Calculated properties

Within GGA-PBE, Mg7CuO8 in P2/m is found to have an avg. NN distance at the Cu site (6 neighbors) of 2.166 angstrom.
Within GGA-PBEsol, CdCuW$_2$O$_8$ in P2, no. 3 is found to have an avg. NN distance at the Cu site (6 neighbors) of 2.119 angstrom.
CuZnO$_2$ in C2/m, no. 12 was studied in r²SCAN, where its avg. NN distance at the Cu site (6 neighbors) equals 2.118 angstrom.
MgCuW$_2$O$_8$ in P2, no. 3 was studied in GGA-PBE, where its avg. NN distance at the Cu site (6 neighbors) equals 2.117 angstrom.